r²SCAN run on hexagonal La₂O₃, defect pair of a hafnium atom occupying a lanthanum lattice site and the lanthanum vacancy finished: donor level (0/+1) above Ev = 0.08 eV, transition level (-2/0) above Ev = 0.83 eV
HSE run on 4H-SiC, defect pair of an arsenic atom occupying a silicon lattice site and the silicon vacancy (remark: As_Si–v_Si can rearrange into a lower defect) finished: double acceptor level (-2/-1) above Ev = 2.31 eV, double acceptor level (-2/-1) below Ec = 0.83 eV, triple acceptor level (-3/-2) above Ev = 2.74 eV, triple acceptor level (-3/-2) below Ec = 0.40 eV
PBE0 run on hexagonal BN, defect pair of a boron-on-nitrogen antisite and a magnesium atom occupying a boron lattice site (remark: B_N–Mg_B(+3) may not be converged) finished: triple donor level (+2/+3) above Ev = 1.75 eV
DD-RSH-CAM run on Cd2ZnTe3 in Cc, interstitial H finished: transition level (-1/+1) above Ev = 1.30 eV, transition level (-1/+1) below Ec = 0.89 eV
DD-RSH-CAM run on CsLiHgS₂ in Cmme, orthorhombic, mercury-on-cesium antisite finished: transition level (-1/+1) above Ev = 1.89 eV, transition level (-1/+1) below Ec = 2.52 eV
HSE run on orthorhombic MgSnN₂, nitrogen vacancy, on the 4a site, fractional coordinates 0.09, 0.13, 0.38 finished: triple donor level (+2/+3) above Ev = 0.04 eV, triple donor level (+2/+3) below Ec = 2.23 eV, double donor level (+1/+2) above Ev = 0.12 eV, double donor level (+1/+2) below Ec = 2.15 eV, donor level (0/+1) above Ev = 2.24 eV, donor ionization energy (0/+1) = 0.03 eV
r2SCAN with HSE06 band edges run on keutschite (AgCu₂AsS₄), magnesium atom occupying a copper lattice site finished: donor level (0/+1) above Ev = 1.18 eV, donor ionization energy (0/+1) = 0.01 eV
r2SCAN with HSE06 band edges run on Zn2GeSiN4 in I-4, Al on Ge's site (remark: further charges may be stable) finished: acceptor ionization energy (-1/0) = 0.58 eV, acceptor level (-1/0) below Ec = 3.42 eV
HSE run on SnTe in Pnma, Sb on Sn's site finished: donor level (0/+1) above Ev = 0.47 eV, donor ionization energy (0/+1) = 0.00 eV
r2SCAN with HSE06 band edges run on TiSnO₄ in Cm, monoclinic, oxygen vacancy, on the 2a site, fractional coordinates 0.12, 0, 0.78 (remark: further charges may be stable) finished: double donor level (+1/+2) above Ev = 3.19 eV, double donor level (+1/+2) below Ec = 0.48 eV
DD-RSH-CAM run on KDyS₂ in R3̄m, rhombohedral, potassium-on-dysprosium antisite (remark: further charges may be stable; 4f levels left out) finished: acceptor ionization energy (-1/0) = 0.90 eV, acceptor level (-1/0) below Ec = 3.07 eV, double acceptor level (-2/-1) above Ev = 0.94 eV, double acceptor level (-2/-1) below Ec = 3.03 eV
r²SCAN run on ferroelectric orthorhombic HfO₂, defect pair of a tantalum atom occupying a hafnium lattice site and an yttrium atom occupying a hafnium lattice site (remark: some electrons of Ta_Hf–Y_Hf(-4) may be the host's own; some electrons of Ta_Hf–Y_Hf(-5) may be the host's own; Ta_Hf–Y_Hf(-5) may not be converged) finished: transition level (-5/-4) above Ev = 4.86 eV
HSE run on Sr(NO₃)₂ in Pa3̄, cubic, interstitial lithium atom (remark: further charges may be stable) finished: donor level (0/+1) above Ev = 4.38 eV, donor ionization energy (0/+1) = 1.50 eV
PBE0 run on monoclinic ZrO2 in P21/c, Sc on Zr's site next to Ta on Zr's site finished: double donor level (+1/+2) above Ev = 0.67 eV, donor level (0/+1) above Ev = 0.76 eV, acceptor ionization energy (-1/0) = 5.16 eV
HSE run on SrY2O4 in Fd-3m, Mg on Y's site (remark: further charges may be stable) finished: transition level (-1/+1) above Ev = 0.82 eV, transition level (-1/+1) below Ec = 4.46 eV
DD-RSH-CAM run on CaBr₂·6H₂O in P321, trigonal, selenium atom occupying a bromine lattice site finished: donor level (0/+1) above Ev = 2.84 eV, donor ionization energy (0/+1) = 4.67 eV, acceptor ionization energy (-1/0) = 3.76 eV, acceptor level (-1/0) below Ec = 3.75 eV
r2SCAN with HSE06 band edges run on andalusite (Al₂SiO₅), magnesium atom occupying an aluminum lattice site, 4e (0, 0, 0.24) (remark: further charges may be stable) finished: acceptor ionization energy (-1/0) = 2.25 eV, acceptor level (-1/0) below Ec = 4.57 eV
DD-RSH-CAM run on CaB₅O₈(OH)·H₂O in P2₁/c, monoclinic, oxygen vacancy, 4e (0.39, 0.67, 0.28) finished: transition level (0/+2) above Ev = 3.82 eV, transition level (0/+2) below Ec = 6.32 eV
HSE run on MgCd₃Te₄ in Amm2, orthorhombic, interstitial hydrogen atom finished: transition level (-1/+1) above Ev = 1.12 eV, transition level (-1/+1) below Ec = 0.80 eV
HSE run on bixbyite In₂O₃ in Ia3̄, cubic, defect pair of a nitrogen atom occupying an oxygen lattice site and the oxygen vacancy (remark: the host may rearrange around N_O–v_O(+6); N_O–v_O(+6) may not be converged; the host may rearrange around N_O–v_O(+4)) finished: transition level (+4/+6) above Ev = 0.46 eV, transition level (+4/+6) below Ec = 2.14 eV
HSE run on Zn4O(AsO4)2 in P21/c, interstitial O finished: donor level (0/+1) above Ev = 1.03 eV, donor ionization energy (0/+1) = 2.77 eV, transition level (-2/0) above Ev = 2.23 eV, transition level (-2/0) below Ec = 1.57 eV
DD-RSH-CAM run on Sr₂Zn₂As₃ in C2/m, monoclinic, sulfur atom occupying an arsenic lattice site, site multiplicity 4, Wyckoff letter i, coordinates 0.35, 0, 0.71 finished: donor level (0/+1) above Ev = 0.67 eV, donor ionization energy (0/+1) = 0.01 eV
HSE run on perovskite BaZrS3 in Pnma, interstitial S (remark: further charges may be stable) finished: transition level (+2/+4) above Ev = 0.59 eV, transition level (+2/+4) below Ec = 1.22 eV, transition level (0/+2) above Ev = 0.76 eV, transition level (0/+2) below Ec = 1.05 eV
HSE run on PtSi₃P₂ in P1, triclinic, carbon atom occupying a phosphorus lattice site, on the 1a site, fractional coordinates 0.94, 0.56, 0.6 finished: acceptor ionization energy (-1/0) = 0.01 eV, acceptor level (-1/0) below Ec = 1.00 eV